With r²SCAN, we obtain for ScCrRu2C [P4/mmm] an occupation n_3d per Sc atom of 1.7, a DOS-weighted average of E − E_F over occupied Sc 3d states of -2.10 eV, an occupation n_3d per Cr atom of 4.9, a DOS-weighted average of E − E_F over occupied Cr 3d states of -2.22 eV, an occupation n_4d per Ru atom of 7.2 and a DOS-weighted average of E − E_F over occupied Ru 4d states of -2.45 eV. With r²SCAN, we obtain for rhombohedral Cu9MgSb2 [R-3m] a reflectance at 450 nm of 66 %, a reflectance at 550 nm of 69 %, a reflectance at 633 nm of 73 % and a reflectance at 650 nm of 74 %. Calculations on monoclinic PdNi4Fe [C2/m] with HSE06 yield a computed VBM–CBM gap of 0.0 eV. With r²SCAN, we obtain for MgRh3Sn2 [Cmmm] an average interband ε₂ between 800 and 2500 nm of 22.